oxidative attack of HO2⁻ on the Si–Si bond of the SiHF2–SiH3 cluster model of Si in water, 1 M etchant, +3 explicit H2O, multi-step oxidation by r2SCAN-D4/SMD//B3LYP-D4 (remark: this method missed its lab check; the vibrations don't confirm a saddle) => Gibbs energy of the third transition state relative to the separated reactants (Si-O forms and Si-O breaks, 25 °C) 14.1 kJ/mol
aqueous cleavage of the Si-Si bond of SiH2(OH)-SiH2PH2 (a cluster model of phosphorus-doped silicon) by HF2⁻, explicit solvation by 3 further H2O, 1 mol dm⁻³ etchant, by an associative mechanism by DLPNO-CCSD(T)/CBS//B3LYP-D4 plus ωB97M-V/SMD solvation (remark: this method missed its lab check; in ωB97M-V/SMD it lies below a neighboring minimum, so is no barrier from that side) => Gibbs free energy of TS3 (3 H transfers) relative to the separated reactants at 25 °C 54.9 kJ/mol
the aqueous cleavage of the Si-N bond of Si(NHSiH3)(NH2)2-NHSiH3 (a cluster model of silicon nitride) by OH⁻, 3 further explicit waters, etchant at 1 mol/L, associative path by ωB97M-V/SMD//B3LYP-D4 (remark: this method missed its lab check; in ωB97M-V/SMD it lies below a neighboring minimum, so is no barrier from that side) => ΔG(TS3, Si–N cleavage) vs. separated reactants at 25 °C 49.7 kJ/mol
Si nitride Si-N bond cleavage by OH⁻ (Si(OH)2F-NHSiH3 cluster, aqueous phase), explicit solvation by 3 further H2O, 1 mol dm⁻³ etchant, by an associative mechanism by ωB97M-V/SMD//B3LYP-D4 (remark: this method missed its lab check; in ωB97M-V/SMD it lies below a neighboring minimum, so is no barrier from that side) => ΔG‡ for H transfer via TS3 measured from the separated reactants at 25 °C 10.4 kJ/mol
F⁻-induced Si–N bond scission in Si(OH)3-NHSiH3 (a cluster representing silicon nitride) in water, explicit solvation by 3 further H2O, 1 mol dm⁻³ etchant, by an associative mechanism by DLPNO-CCSD(T)/CBS//B3LYP-D4 plus ωB97M-V/SMD solvation (remark: this method missed its lab check; in ωB97M-V/SMD it lies below a neighboring minimum, so is no barrier from that side) => ΔG‡ for H transfer via TS3 measured from the separated reactants at 25 °C 65.7 kJ/mol
aqueous cleavage of the Si-N bond of Si(NH2)2(OH)-NHSiH3 (a cluster model of silicon nitride) by water (helped by NH4⁺), explicit solvation by 3 further H2O, 1 mol dm⁻³ etchant, by an associative mechanism by ωB97M-V/C-PCM//B3LYP-D4 (remark: this method missed its lab check; in ωB97M-V/SMD it lies below a neighboring minimum, so is no barrier from that side) => ΔG‡ for H transfer via TS3 measured from the separated reactants at 25 °C 10.8 kJ/mol
the aqueous cleavage of the Zn-O bond of Zn(OH)(H2O)2-OSn(OH)3 (a cluster model of an oxide of In, Ga, Zn or Sn, such as IGZO or ITO) by HF with H3O⁺, 3 further explicit waters, etchant at 1 mol/L, its parts already together, a path on which the metal first binds the new group by ωB97M-V/SMD//B3LYP-D4 (remark: this method missed its lab check; no saddle was found, so a constrained structure stands in for it; includes the metal's uptake of water; the metal may hold too few waters; forms with a further bridge, which can be much lower, were left out) => ΔG(TS3, Zn–O cleavage) vs. separated reactants at 25 °C -114.6 kJ/mol
HF-mediated Si–O bond hydrolysis in Si(OSiH3)F2–OSiH3 (SiO2 cluster model) in water, explicit solvation by 3 further H2O, 1 mol dm⁻³ etchant, by an associative mechanism by ωB97M-V/C-PCM//B3LYP-D4 (remark: this method missed its lab check; in ωB97M-V/SMD it lies below a neighboring minimum, so is no barrier from that side) => ΔG‡ for H transfer via TS3 measured from the separated reactants at 25 °C 63.6 kJ/mol